Computed values

With HISS, we obtain for a Si dangling bond (backed by three Si, a centre of the Pb family) with added OH near the interface of SiO$_2$ on a Si(110) substrate (in the silicon, 0.8 Å away from interface 2) (remark: one site in one model; the site was built around H, so may be tight; a lower structure may be missing; not checked against measurements) an E$_B$ vs. free OH radical, positive if bound, constant charge 0 of 4.39 eV, a binding energy of OH (positive for bound) referenced to the free OH radical, E$_F$ at the valence-band maximum of Si of 4.15 eV, a binding energy of OH relative to the free radical (positive = bound), Fermi energy at the Si gap centre of 4.39 eV and a binding energy (positive if bound) relative to a free OH radical, Fermi level at the CBM of Si of 4.39 eV. Calculations on a C dangling bond (backed by three Si) with added OH near the interface of Al2O3 on 4H-SiC(0001) (1.1 Å into the 4H-SiC from interface 2, the C face, (000-1), of 4H-SiC against Al2O3) with HISS (remark: one site in one model; the site was built around H, so may be tight; a lower structure may be missing; the passivant also bonds to other atoms; the passivant doesn't stay bonded at the defect; the defect moves or rebonds away from this site; its depth differs with its charge; not checked against measurements) yield an E$_B$ vs. free OH radical, positive if bound, constant charge +1 of 2.94 eV and a binding energy (positive if bound) relative to a free OH radical (Fermi level at the VBM of 4H-SiC) of 2.87 eV. With r²SCAN, we obtain for an N vacancy with added OH near the interface of Al2O3 on GaN(0001) (1.5 Å into the GaN from interface 1, the Ga face, (0001), of GaN against Al2O3) (remark: one site in one model; the defect moves or rebonds away from this site; includes a wider rearrangement of the stack; the passivant doesn't stay bonded at the defect; not checked against measurements) an E$_B$ vs. free OH radical, positive if bound, constant charge +2 of 4.28 eV, an energy released on binding a free OH radical, Fermi level at the middle of the GaN band gap of 3.49 eV and a binding energy relative to the gas-phase OH radical (positive when bound), Fermi energy at the CBM of GaN of 4.08 eV. Calculations on an In dangling bond (backed by two As and two O) with added OH near the interface of Al2O3 on In-terminated InAs(001) (1.0 Å inside InAs from interface 1, the cation-terminated top InAs (001) surface capped by Al$_2$O$_3$) with HSE (remark: one site in one model; the site was built around H, so may be tight; a lower structure may be missing; the passivant also bonds to other atoms; not checked against measurements) yield a binding energy relative to the gas-phase OH radical (positive when bound), Fermi energy at the VBM of InAs of 1.71 eV, an energy released on binding a free OH radical, Fermi level at the middle of the InAs band gap of 1.83 eV and a binding energy relative to the gas-phase OH radical (positive when bound), Fermi energy at the CBM of InAs of 1.95 eV. With r²SCAN, we obtain for a Ge dangling bond (backed by two Ge and one Si) with added OH near the interface of SiO2 on relaxed Si0.25Ge0.75(001) (in the Si$_{0.25}$Ge$_{0.75}$, 0.5 Å away from interface 2) (remark: one site in one model; the site was built around H, so may be tight; a lower structure may be missing; the passivant doesn't stay bonded at the defect; the defect moves or rebonds away from this site; its rebonding leaves an atom further out short of a bond; its depth differs with its charge; not checked against measurements) an E$_B$ vs. free OH radical, positive if bound, constant charge -1 of 2.60 eV. Calculations on an As dangling bond (backed by three Ga) with added OH near the interface of HfO2 on GaAs(110) (1.1-Å depth in GaAs relative to interface 2, where the lower (110) face of GaAs meets HfO$_2$) with HSE (remark: one site in one model; the site was built around H, so may be tight; a lower structure may be missing; the passivant also bonds to other atoms; its depth differs with its charge; not checked against measurements) yield an E$_B$ vs. free OH radical, positive if bound, constant charge 0 of 3.04 eV. With r²SCAN, we obtain for a Ge dangling bond (backed by three Si) with added OH near the interface of SiO2 on relaxed Si0.75Ge0.25(001) (0.6 Å into the Si0.75Ge0.25 from interface 2) (remark: one site in one model; the site was built around H, so may be tight; a lower structure may be missing; not checked against measurements) an E$_B$ vs. free OH radical, positive if bound, constant charge 0 of 3.75 eV, a binding energy relative to the gas-phase OH radical (positive when bound), Fermi energy at the VBM of Si$_{0.75}$Ge$_{0.25}$ of 3.75 eV, an energy released on binding a free OH radical, Fermi level at the middle of the Si$_{0.75}$Ge$_{0.25}$ band gap of 3.48 eV and a binding energy relative to the gas-phase OH radical (positive when bound), Fermi energy at the CBM of Si$_{0.75}$Ge$_{0.25}$ of 3.15 eV. With HSE, we obtain for an As dangling bond (backed by one As, one Ga and one In) with added OH near the interface of Al$_2$O$_3$ on As-terminated In$_{0.5}$Ga$_{0.5}$As(001) (interface 2: In$_{0.5}$Ga$_{0.5}$As(001)/Al$_2$O$_3$, lower In$_{0.5}$Ga$_{0.5}$As face, As termination, 1.3 Å into In$_{0.5}$Ga$_{0.5}$As) (remark: one site in one model; the site was built around H, so may be tight; a lower structure may be missing; the passivant doesn't stay bonded at the defect; the defect moves or rebonds away from this site; its depth differs with its charge; not checked against measurements) an E$_B$ vs. free OH radical, positive if bound, constant charge -1 of 2.63 eV, an energy released on binding a free OH radical, Fermi level at the middle of the In$_{0.5}$Ga$_{0.5}$As band gap of 3.14 eV and a binding energy relative to the gas-phase OH radical (positive when bound), Fermi energy at the CBM of In$_{0.5}$Ga$_{0.5}$As of 3.40 eV. Calculations on an OH-decorated O vacancy near the interface of Si$_4$O$_5$N$_2$ on an Si(001) substrate (at a depth of 0.3 Å in amorphous Si$_4$O$_5$N$_2$ from interface 1) with HISS (remark: one site in one model; a lower structure may be missing; its depth differs with its charge; not checked against measurements) yield an E$_B$ vs. free OH radical, positive if bound, constant charge 0 of 3.58 eV, a binding energy of OH relative to the free radical (positive = bound), Fermi energy at the Si gap centre of 3.58 eV and a binding energy (positive if bound) relative to a free OH radical, Fermi level at the CBM of Si of 3.75 eV. With HISS, we obtain for an O dangling bond (backed by one Si) with added OH near the interface of SiO2 on the polar faces of 4H-SiC (depth 3.3 Å in a-SiO$_2$ from interface 1, on Si-face 4H-SiC (0001)) (remark: one site in one model; the site was built around H, so may be tight; a lower structure may be missing; not checked against measurements) an E$_B$ vs. free OH radical, positive if bound, constant charge 0 of 1.98 eV, a binding energy (positive if bound) relative to a free OH radical (Fermi level at the VBM of 4H-SiC) of 1.98 eV, a binding energy (positive if bound) relative to a free OH radical (Fermi level at mid-gap of 4H-SiC) of 1.67 eV and a binding energy (positive if bound) relative to a free OH radical (Fermi level at the CBM of 4H-SiC) of -0.16 eV. With r²SCAN, we obtain for N3≡Ga• + OH near the polar-face SiO$_2$/GaN interface (0.6 Å from the SiO$_2$/Ga-face GaN(0001) interface (interface 1), on the GaN side) (remark: one site in one model; the site was built around H, so may be tight; a lower structure may be missing; the passivant also bonds to other atoms; not checked against measurements) an E$_B$ vs. free OH radical, positive if bound, constant charge +1 of 1.94 eV, an E$_B$ vs. free OH radical, positive if bound, constant charge 0 of 4.66 eV, a binding energy relative to the gas-phase OH radical (positive when bound), Fermi energy at the VBM of GaN of 2.43 eV, an energy released on binding a free OH radical, Fermi level at the middle of the GaN band gap of 3.61 eV and a binding energy relative to the gas-phase OH radical (positive when bound), Fermi energy at the CBM of GaN of 4.66 eV.